According to DFT (LDA), RbGaO2 (Fd-3m) (+2% biaxial strain in the (001) plane) has an energy relative to the unstrained cell of 1.666 meV/atom and a mean in-plane stress, positive in tension of 0.771 GPa. According to MACE-MPA-0 (machine-learned potential), ordered In0.25Ga0.75Sb (P-43m) ((111) biaxial strain, ε = -2.25%) has an energy relative to the unstrained cell of 10.43 meV/atom and a mean in-plane stress, positive in tension of -2.428 GPa. At the GFN1-xTB (tight binding) level, Al2 Ga1 In1 P4 (P-42m) (-3.6% strain along the [001] axis, no transverse cell relaxation) shows an energy relative to the unstrained cell of 9.429 meV/atom and a uniaxial stress, positive in tension of -3.730 GPa. According to CHGNet 0.3.0 (machine-learned potential), Ba1 Ca1 O6 Ti2 (P4/mmm) ([110]–[001] shear strain: +1.8%) has an energy relative to the unstrained cell of 0.703 meV/atom and a shear stress of 1.178 GPa. At the DFT-r2SCAN level, NaCl-type LiBr ([001]–[110] shear strain: +3.6%) shows an energy relative to the unstrained cell of 1.768 meV/atom and a shear stress of 0.766 GPa. At the optB88-vdW level, Al1 Ga1 In2 O6 (Cm) ([100]–[010] shear strain: +4.5%) shows an energy relative to the unstrained cell of 3.568 meV/atom and a shear stress of 2.087 GPa. At the CHGNet 0.3.0 (machine-learned potential) level, LaTaN2F2 (Cmc21) (+2.25% shear strain between [001] and [010]) shows an energy relative to the unstrained cell of 0.591 meV/atom and a shear stress of 0.570 GPa. At the CHGNet 0.3.0 (machine-learned potential) level, Hf1 O6 Sr2 Ti1 (P4/mmm) (-1.5% (100) biaxial strain, out-of-plane dimension fixed) shows an energy relative to the unstrained cell of 7.482 meV/atom and a mean in-plane stress, positive in tension of -6.119 GPa. According to DFT-PBEsol, O6 Sr2 Ti1 Zr1 (I4/m) ([100]–[001] shear strain: +1.8%) has an energy relative to the unstrained cell of 0.510 meV/atom and a shear stress of 1.198 GPa. According to SevenNet-0 (machine-learned potential), Pd3 Sn1 (P-6m2) ((0001) biaxial strain, ε = +1.2%) has an energy relative to the unstrained cell of 0.991 meV/atom and a mean in-plane stress, positive in tension of 0.714 GPa. At the SevenNet-0 (machine-learned potential) level, α-WO3 (P4/nmm) ((001) biaxial strain, ε = -2%) shows an energy relative to the unstrained cell of 16.73 meV/atom and a mean in-plane stress, positive in tension of -9.163 GPa. According to MACE-MPA-0 (machine-learned potential), IrAgCuAl9 (P4mm) (+0.75% biaxial strain in the (001) plane) has an energy relative to the unstrained cell of 0.752 meV/atom and a mean in-plane stress, positive in tension of 1.039 GPa. At the DFT-PBEsol level, sylvanite (AuAgTe4) (-4.5% (100) biaxial strain, out-of-plane dimension fixed) (remark: doubtful) shows an energy relative to the unstrained cell of 21.87 meV/atom. At the r2SCAN+rVV10 level, O6 Pb1 Sr1 Ti2 (P4/mmm) ((001) biaxial strain, ε = +1%) shows an energy relative to the unstrained cell of 2.602 meV/atom and a mean in-plane stress, positive in tension of 3.720 GPa. At the PET-MAD-S 1.6 (machine-learned potential) level, Co2 Mo1 Si2 V1 (Pmn21) ((001) biaxial strain, ε = -0.75%) shows an energy relative to the unstrained cell of 1.772 meV/atom and a mean in-plane stress, positive in tension of -3.170 GPa. According to DFT (LDA), ordered Mo0.5W0.5O3 (P4/mmm) ((001) biaxial strain, ε = +0.5%) has an energy relative to the unstrained cell of 1.479 meV/atom and a mean in-plane stress, positive in tension of 3.445 GPa. At the PET-OMAD-S (machine-learned potential) level, Al3 Fe1 (Pm-3m) (-3.6% (110) biaxial strain, out-of-plane dimension fixed) shows an energy relative to the unstrained cell of 36.25 meV/atom and a mean in-plane stress, positive in tension of -13.45 GPa. According to DFT-PBE, Pb2ZrTiO6 (I4mm) (+2.4% uniaxial strain along [001], other dimensions held) has an energy relative to the unstrained cell of 0.891 meV/atom and a uniaxial stress, positive in tension of 0.768 GPa. At the DFT (LDA) level, a sheet of ordered GaSe0.5S0.5 (-1% in-plane biaxial strain) shows an energy relative to the unstrained cell of 2.210 meV/atom and a mean in-plane stress, positive in tension of -1.128 N/m. At the PET-OMat-S (machine-learned potential) level, ordered Sn0.5Ge0.5Te (Pm) ((001) biaxial strain, ε = +1%) shows an energy relative to the unstrained cell of 1.616 meV/atom and a mean in-plane stress, positive in tension of 0.797 GPa. At the DFT-PBE level, F6 K2 Na1 Sc1 (P4/mmm) ((110) biaxial strain, ε = -0.8%) shows an energy relative to the unstrained cell of 0.939 meV/atom and a mean in-plane stress, positive in tension of -0.814 GPa. At the CHGNet 0.3.0 (machine-learned potential) level, Bi1 Pd1 (P63/mmc) (+2.4% strain along the [1-100] axis, no transverse cell relaxation) shows an energy relative to the unstrained cell of 2.415 meV/atom and a uniaxial stress, positive in tension of 1.471 GPa. At the r2SCAN+rVV10 level, Sn2GeSi (P-4m2) (-1% biaxial strain in the (001) plane) shows an energy relative to the unstrained cell of 1.864 meV/atom and a mean in-plane stress, positive in tension of -1.086 GPa. According to PET-OMat-S (machine-learned potential), As2 Ba1 Ga2 (P21/c) ((001) biaxial strain, ε = +1.2%) has an energy relative to the unstrained cell of 1.295 meV/atom and a mean in-plane stress, positive in tension of 0.654 GPa.